First-principles data

We ran r2SCAN shifted to the HSE06 gap on Rb2Na3InO4 [Pnnm] and found that its static refractive index n(0) is 1.71, its clamped-ion dielectric permittivity ε(∞) is 2.94, its RI at 589 nm is 1.76, its double refraction at long wavelengths is 0.014, its Δn at 589 nm is 0.014 and its Abbe number Vd is 19.
We ran DFT-r2SCAN on TlPbGaF6 [P312] and found that its dNN(Ga–F) is 1.91 angstrom, its dNN(Pb–F) is 2.45 angstrom and its dNN(Tl–F) is 2.81 angstrom.
When Sr5(BO3)3Br [C2221] is calculated with DFT-r2SCAN, the electron effective mass for density of states calculations is 0.51 m_e, the CB effective density of states at 300 K is 9.3e+18 cm^-3, the spacing of the two lowest CBs is 0.92 eV, the mh is 3.2 m_e, the hole DOS effective mass is 5.1 m_e and the NV (300 K) is 2.9e+20 cm^-3.
When Cs2HgCoCl6 [Fm-3m] is calculated with r2SCAN+U+rVV10 shifted to the HSE06 gap, the static refractive index n(0) is 1.94, the clamped-ion dielectric permittivity ε(∞) is 3.77, the RI at 589 nm is 2.03, the photon energy hν at the 1 per micron onset of direct absorption is 3.03 eV, the calculated absorption onset relative to the band gap is 1.13 eV and the photon energy hν at the 10 per micron onset of direct absorption is 3.48 eV.
We ran r2SCAN+rVV10 on CsIn2Cl3 [Pmc21] and found that its electron effective mass along [001] is 0.68 m_e, its conduction-band effective mass along a is 0.71 m_e and its effective mass of electrons along the crystallographic b axis is 2.1 m_e.
We ran DFT-r2SCAN on fergusonite ErTaO4 [C2/c] and found that its C46 is -6.5 GPa.
We ran DFT-r2SCAN on TaNiRuRh [Pmmm] and found that its total magnetic moment per atom is 0.04 μB per atom.
When TiCr3Ni12 [P4/mmm] is calculated with DFT-r2SCAN, the 3d orbital population per Ti atom (occupied states) is 3.0, the centroid of the occupied Ti 3d PDOS (EF = 0) is -2.84 eV, the 3d orbital population per Cr atom (occupied states) is 5.1, the centroid of the occupied Cr 3d PDOS (EF = 0) is -2.41 eV, the 3d orbital population per Ni atom (occupied states) is 8.8 and the centroid of the occupied Ni 3d PDOS (EF = 0) is -2.13 eV.
When La3CS2 [Fddd] is calculated with DFT-r2SCAN, the ρλ along the worst axis is 35.3 ×10⁻¹⁶ Ω m².
When Mg5PdAl [P4/mmm] is calculated with DFT-r2SCAN, the reflectance at a wavelength of 450 nm is 79 %, the reflectance at a wavelength of 550 nm is 75 %, the reflectance at a wavelength of 633 nm is 75 % and the reflectance at a wavelength of 650 nm is 75 %.
When Tl2Ac2Ti3O10 [I4/mmm] is calculated with DFT-HSE06, the calculated direct band gap is 3.52 eV, the calculated SOC-corrected band gap is 2.55 eV and the calculated lowest direct energy gap with spin–orbit effects is 3.45 eV.
We ran r2SCAN+rVV10 on Na3LaNp2Se6 [C2/m] and found that its electron band mass is 0.45 m_e.
We ran DFT-r2SCAN on FeNi12Sb3 [P4/mmm] and found that its 3d orbital population per Fe atom (occupied states) is 6.5, its centroid of the occupied Fe 3d PDOS (EF = 0) is -3.89 eV, its 3d orbital population per Ni atom (occupied states) is 8.9, its centroid of the occupied Ni 3d PDOS (EF = 0) is -2.17 eV, its 5s orbital population per Sb atom (occupied states) is 1.6 and its centroid of the occupied Sb 5s PDOS (EF = 0) is -11.13 eV.
We ran r2SCAN+rVV10 on La5S7 [C2/m] and found that its reflectance at a wavelength of 450 nm is 21 %, its reflectance at a wavelength of 550 nm is 19 %, its reflectance at a wavelength of 633 nm is 17 % and its reflectance at a wavelength of 650 nm is 16 %.
We ran r2SCAN+U on CaIn2CrF6 [Pmmn] and found that its 5s orbital population per In atom (occupied states) is 1.8, its normalized first moment of the occupied In 5s projected density of states about the VBM is -2.82 eV, its 5p orbital population per In atom (occupied states) is 0.5, its normalized first moment of the occupied In 5p projected density of states about the VBM is -4.72 eV, its 3d orbital population per Cr atom (occupied states) is 4.3 and its normalized first moment of the occupied Cr 3d projected density of states about the VBM is -1.40 eV.
When Cu2MgSnSe4 [Pmn21] is calculated with r2SCAN+SOC, the spin splitting ΔEVB is 0.00 meV, the linear spin-splitting coefficient for holes is 0.15 eV Å, the magnitude of the conduction-band spin splitting is 0.00 meV and the conduction-band spin-splitting coefficient α is 0.20 eV Å.
We ran DFT-r2SCAN on MgRh4Zn8 [I4/mmm] and found that its optical absorption per unit volume of a small spherical particle in water between 400 and 700 nm is 27 μm²/μm³ and its optical absorption per unit volume of a small spherical particle in water between 700 and 1350 nm is 6.0 μm²/μm³.
When ScAl7N8 [Cm] is calculated with DFT-r2SCAN, the principal EFG component Vzz at the Sc site is 1.76 ×10²¹ V/m², the EFG asymmetry parameter η at the Sc site is 0.25, the magnitude of the Sc quadrupole coupling constant is 9.35 MHz and the highest NQR transition frequency for Sc is 1.99 MHz.
We ran r2SCAN+rVV10 on C18H26CuN4O4 [P-1] and found that its 2p orbital population per C atom (occupied states) is 2.8, its normalized first moment of the occupied C 2p projected density of states about the VBM is -5.68 eV, its 2p orbital population per O atom (occupied states) is 4.7 and its normalized first moment of the occupied O 2p projected density of states about the VBM is -3.68 eV.
When Cs2KPuCl6 [P21/c] is calculated with r2SCAN+rVV10 shifted to the HSE06 gap, the photon energy hν at the 1 per micron onset of direct absorption is 6.05 eV, the calculated absorption onset relative to the band gap is 2.28 eV, the photon energy hν at the 10 per micron onset of direct absorption is 6.33 eV, the direct absorption coefficient at 589 nm is 0.00 per μm and the maximum theoretical PV efficiency for a 0.5-micrometer-thick absorber (direct absorption only) is 0.0 %.
When LaAuSi2 [Cmcm] is calculated with DFT-r2SCAN, the ε2 at 0.5 eV excluding the intraband (Drude) term is 49, the ε2 at 0.75 eV excluding the intraband (Drude) term is 30, the ε2 at 1 eV excluding the intraband (Drude) term is 25, the ε2 at 1.25 eV excluding the intraband (Drude) term is 29, the ε2 at 1.5 eV excluding the intraband (Drude) term is 24 and the ε2 at 2 eV excluding the intraband (Drude) term is 20.
We ran r2SCAN+rVV10 on Ca4SbAsI2 [P2/m] and found that its splitting of the top two valence bands is 0.12 eV.
When Nb2V4Ge3C3 [C2/c] is calculated with DFT-r2SCAN, the principal EFG component Vzz at the Nb site is -1.42 ×10²¹ V/m², the EFG asymmetry parameter η at the Nb site is 0.27, the magnitude of the Nb quadrupole coupling constant is 11.0 MHz and the highest NQR transition frequency for Nb is 1.82 MHz.
We ran DFT-r2SCAN on Zr2CoCuZn [P21/m] and found that its principal EFG component Vzz at the Co site is 7.76 ×10²¹ V/m², its EFG asymmetry parameter η at the Co site is 0.40, its magnitude of the Co quadrupole coupling constant is 78.8 MHz, its highest NQR transition frequency for Co is 16.6 MHz, its principal EFG component Vzz at the Cu site is 2.08 ×10²¹ V/m² and its EFG asymmetry parameter η at the Cu site is 0.64.